Calculations on HfMgAl2 [P4/mmm] with DFT-PBEsol yield a lowest optical-branch frequency at the BZ center (negative for an imaginary mode) of 196.9 cm⁻¹, a phonon resistivity ρph perpendicular to c at T = 300 K of 7.659 μΩ-cm, a c-axis electron-phonon resistivity at 300 K of 6.863 μΩ-cm, a λ of 0.170 and an electron mean free path λ (300 K) of 21.64 nm.
Calculations on InGa2Al2Sb5 [Cm, monoclinic] with PET-OMat-S (machine-learned potential) yield a Debye temperature ΘD from the average sound velocity of 237.2 K.
With r2SCAN+rVV10, we obtain for C (carbon) [R-3m, rhombohedral] (ε = +3.6% along [0001], all other strain components zero) an average distance from each atom to its closest neighbor of 1.418 Å, a minimum distance from C to its nearest neighbors of 1.418 Å and a longest center-to-vertex distance in the C coordination polyhedron of 1.418 Å.
With DFT-r2SCAN, we obtain for Y4InGa3Se2 [Pm] a formation energy of -1.27 eV/atom.
With PBEsol+D3(BJ), we obtain for NaBiF6 (sodium hexafluorobismuthate) [R-3, rhombohedral] a CBM effective mass of 1.14 m₀.
With r2SCAN+rVV10, we obtain for FeC2N2S2 [C2/m, monoclinic] (+0.75% axial strain in the [100] direction) (remark: not the ground state) a longest center-to-vertex distance in the S coordination polyhedron of 1.643 Å and an average transverse strain of -0.185 %.
Calculations on KMgCuS2 [P2/c] with DFT-HSE06 yield a calculated energy gap of 3.67 eV.
With DFT-PBEsol, we obtain for Ag4Zn2Si2Se3S5 [P1, triclinic] a volume per atom of 21.3 Å3/atom.
Calculations on Pb2CdS2Se [Cm, monoclinic] with SevenNet-l3i5 (machine-learned potential) (remark: without LO-TO splitting) yield a highest Γ-point phonon frequency of 231 cm⁻¹.
Calculations on Sc4CSe3 [Cmmm, orthorhombic] with WC yield a formation energy of -1.55 eV/atom.
Calculations on CaSbO2Cl [P21/m] (-1% biaxial strain in the (001) plane) with DD-r2SCANH+SOC yield a calculated direct gap Eg,dir of 6.034 eV.
Calculations on HgPb2Cl4 [C2/m, monoclinic] with DFT-r2SCAN yield a formation energy of -1.12 eV/atom.